Calculated properties

tetragonal SmCuSb₂ [P4/nmm] by PBEsol -> mass density 8.43 g/cc, energy above the convex hull of competing phases -13 meV atom⁻¹, density of states at the Fermi energy 0.27 per eV per atom
Na6Ag7 [R-3m] by r2SCAN+rVV10 -> mass density 5.30 g/cc, energy above the convex hull of competing phases 23 meV atom⁻¹, energy of cohesion 2.24 eV per atom, density of states at the Fermi energy 0.29 per eV per atom
tetragonal La₄Mg [I4/m] by r2SCAN -> mass density 5.64 g/cc, energy above the convex hull of competing phases 38 meV atom⁻¹, energy of cohesion 3.51 eV per atom, density of states at the Fermi energy 1.23 per eV per atom
hexagonal TiCu₅ [P6̄2m] by r2SCAN -> mass density 8.29 g/cc, energy above the convex hull of competing phases 45 meV atom⁻¹, energy of cohesion 4.05 eV per atom, density of states at the Fermi energy 0.72 per eV per atom
monoclinic Sr₂YTaO₆ [P2₁/c] by r2SCAN+rVV10 -> mass density 6.43 g/cc, energy above the convex hull of competing phases -49 meV atom⁻¹, energy of cohesion 6.90 eV per atom
orthorhombic MgIn₂GeN₄ [Pmn2₁] by r2SCAN+rVV10 -> mass density 5.88 g/cc, energy above the convex hull of competing phases 12 meV atom⁻¹, energy of cohesion 4.24 eV per atom
cubic Al₃Ge [Pm3̄m] by r2SCAN -> mass density 3.86 g/cc, energy above the convex hull of competing phases 170 meV atom⁻¹, energy of cohesion 3.49 eV per atom, density of states at the Fermi energy 0.36 per eV per atom
trigonal MgGeTeO₆ [P3̄1c] by r2SCAN -> mass density 5.49 g/cc, energy above the convex hull of competing phases -5 meV atom⁻¹, energy of cohesion 4.55 eV per atom
m-HfO₂ by r2SCAN -> mass density 10.14 g/cc, energy above the convex hull of competing phases -394 meV atom⁻¹, energy of cohesion 7.85 eV per atom; vs expt.: density = 10.108 g/cm³ (monoclinic, baddeleyite type, 298 K, X-ray density), cohesive energy = 7.81 eV per atom (monoclinic, atomization enthalpy at 298 K, thermochemical cycle)
orthorhombic Si₂Te [Cmcm] by r2SCAN+D4 -> mass density 3.91 g/cc, energy above the convex hull of competing phases 56 meV atom⁻¹, density of states at the Fermi energy 0.068 per eV per atom
CaCu5-type ThFe₅ by r2SCAN -> mass density 9.29 g/cc, energy above the convex hull of competing phases 18 meV atom⁻¹, energy of cohesion 4.86 eV per atom, density of states at the Fermi energy 0.70 per eV per atom
monoclinic MgAg₄In [C2/m] by r2SCAN -> mass density 8.68 g/cc, energy above the convex hull of competing phases 8 meV atom⁻¹, density of states at the Fermi energy 0.25 per eV per atom
monoclinic NiTi₂O₅ [C2/c] by r2SCAN+U -> mass density 4.65 g/cc, energy above the convex hull of competing phases 18 meV atom⁻¹
K3Tl4Te4 [Immm] by PBEsol -> mass density 6.07 g/cc, energy above the convex hull of competing phases 11 meV atom⁻¹, density of states at the Fermi energy 0.19 per eV per atom
hexagonal KPd₂In₃ [P6/mmm] by r2SCAN+rVV10 -> mass density 6.73 g/cc, energy above the convex hull of competing phases 82 meV atom⁻¹, energy of cohesion 3.34 eV per atom, density of states at the Fermi energy 0.26 per eV per atom
tetragonal YTiNi [P4/nmm] by r2SCAN -> mass density 5.57 g/cc, energy above the convex hull of competing phases -38 meV atom⁻¹, density of states at the Fermi energy 1.00 per eV per atom
monoclinic Ba₃Si₂As₄ [C2/c] by r2SCAN -> mass density 4.61 g/cc, energy above the convex hull of competing phases -13 meV atom⁻¹, energy of cohesion 3.99 eV per atom
orthorhombic Ti₅Al₂Sn [Fmmm] by r2SCAN -> mass density 4.90 g/cc, energy above the convex hull of competing phases 24 meV atom⁻¹, energy of cohesion 4.60 eV per atom, density of states at the Fermi energy 0.78 per eV per atom
rhombohedral Dy₄SnTe₃ [R3̄m] by r2SCAN+rVV10 -> mass density 8.25 g/cc, energy above the convex hull of competing phases 42 meV atom⁻¹, density of states at the Fermi energy 0.34 per eV per atom
Heusler Co₂HfSn by r2SCAN -> mass density 11.45 g/cc, energy above the convex hull of competing phases -59 meV atom⁻¹, energy of cohesion 5.16 eV per atom, density of states at the Fermi energy 0.18 per eV per atom; vs expt.: density = 11.56 g/cm³ (AlCu2Mn type, X-ray density)
Y2TeO6 [P212121] by r2SCAN -> mass density 5.61 g/cc, energy above the convex hull of competing phases -120 meV atom⁻¹, energy of cohesion 5.85 eV per atom
Ta4C2N [R-3m] by r2SCAN -> mass density 14.80 g/cc, energy above the convex hull of competing phases 79 meV atom⁻¹, energy of cohesion 8.22 eV per atom, density of states at the Fermi energy 0.29 per eV per atom
hexagonal LaCdGa [P6₃/mmc] by r2SCAN -> mass density 6.91 g/cc, energy above the convex hull of competing phases 52 meV atom⁻¹, energy of cohesion 3.18 eV per atom, density of states at the Fermi energy 0.36 per eV per atom
Sc6Ni16Ge7 [Fm-3m] by r2SCAN -> mass density 7.40 g/cc, energy above the convex hull of competing phases -24 meV atom⁻¹, energy of cohesion 4.94 eV per atom, density of states at the Fermi energy 0.66 per eV per atom
cubic ScZr₃N₄ [Pm3̄m] by r2SCAN -> mass density 6.55 g/cc, energy above the convex hull of competing phases 5 meV atom⁻¹, energy of cohesion 7.06 eV per atom, density of states at the Fermi energy 0.28 per eV per atom
rhombohedral MgPt₃Ga₃ [R3m] by r2SCAN -> mass density 12.09 g/cc, energy above the convex hull of competing phases 29 meV atom⁻¹, energy of cohesion 4.60 eV per atom, density of states at the Fermi energy 0.19 per eV per atom
Er11Ir4Tl9 [Cmmm] by r2SCAN -> mass density 12.85 g/cc, energy above the convex hull of competing phases -1 meV atom⁻¹, density of states at the Fermi energy 0.48 per eV per atom
tetragonal Zn₅Se₄S [I4̄] by r2SCAN+rVV10 -> mass density 5.14 g/cc, energy above the convex hull of competing phases 3 meV atom⁻¹, energy of cohesion 3.07 eV per atom
hexagonal Y₃Sc₂Ge₃ [P6₃/mcm] by r2SCAN -> mass density 5.19 g/cc, energy above the convex hull of competing phases 2 meV atom⁻¹, energy of cohesion 4.93 eV per atom, density of states at the Fermi energy 0.48 per eV per atom
monoclinic BiScS₂ [C2/c] by r2SCAN+rVV10 -> mass density 5.41 g/cc, energy above the convex hull of competing phases 41 meV atom⁻¹, energy of cohesion 4.65 eV per atom, density of states at the Fermi energy 0.13 per eV per atom
α-Si₃N₄ [P31c] by r2SCAN+rVV10 -> mass density 3.20 g/cc, energy above the convex hull of competing phases -515 meV atom⁻¹, energy of cohesion 6.14 eV per atom; vs expt.: density = 3.184 g/cm³ (α, theoretical density from lattice constants), cohesive energy = 3993.2 kJ/mol, or 5.9124 eV per atom (α)
monoclinic La₂Bi₄O₉ [C2] by r2SCAN -> mass density 8.25 g/cc, energy above the convex hull of competing phases 58 meV atom⁻¹, energy of cohesion 4.92 eV per atom